Simulation summary

formula  symmetry  functional  remark  InS–InSe mixing energy (R-3m endmembers as reference) [meV/atom]
monoclinic In8Se5S3  Cm  PBEsol+D3(BJ)  doubtful: it includes the strain energy of another functional's geometry  2.560
rhombohedral In8Se7S  R3m  HSE06+D3  -  1.542